Computed values

formula & space group & system & theory & remark & result \\
\hline
AuGaSSe & - & sheet & DFT (LDA) & doubtful & WF 5.6 eV \\
Sr$_{2}$CoWS$_{6}$ & Fm$\bar{3}$m & 4 GPa & rVV10 & - & largest single-site spin moment (m$_{max}$) 0.858 Bohr magnetons \\
BaCaHf$_{2}$O$_{6}$ & P4/mmm & - & DFT (PBEsol) & - & effective mass of electrons 0.48 m₀ \\
Li$_{2}$BrI & R3m & - & B3LYP & - & theoretical smallest direct gap 5.487 eV \\